Calculated properties

Crystal & Space group & Functional & Remark & CBM effective mass [m0] \\
\hline
AgLaPbSeTe$_{2}$ & No. 63 & LDA & - & 0.23 \\
AgLi$_{2}$PSe$_{3}$S & No. 8 & r2SCAN & doubtful & 0.57 \\
Zn$_{2}$KCsP$_{2}$ & No. 164 & PBEsol & - & 0.40 \\
Sn$_{2}$HfGeO$_{8}$ & No. 71 & r2SCAN & - & 0.29 \\
RbClF$_{2}$ & No. 166 & r2SCAN & - & 1.47 \\
In$_{2}$Ba$_{2}$O$_{5}$ & No. 123 & TM & doubtful: the gap is so narrow that the bands may be inverted & 0.17 \\
Hf2PtS4Se2 & C2/m & rVV10 & - & 0.31 \\
Au2Al2STeSe2 & C2 & HSE06 & - & 0.23 \\
SnGa$_{2}$MgN$_{4}$ & No. 25 & PBEsol & - & 0.11 \\
YLaLi$_{2}$Se$_{4}$ & No. 10 & MGGAC & doubtful & 0.51 \\
PbBaTe$_{2}$ & No. 166 & r2SCAN & - & 0.24 \\
CdNaCsTe$_{2}$ & No. 119 & SCAN+rVV10 & - & 0.19 \\
rock-salt NaBr & Fm-3m & LDA+SOC & - & 0.30 \\
Sn$_{4}$S$_{6}$TeSe & No. 1 & r2SCAN+D3(BJ) & - & 0.37 \\
CsTaO3 & Cmmm & PBEsol & - & 0.46 \\
ScGaAl2N4 & P-42m & r2SCAN+rVV10 & - & 0.32 \\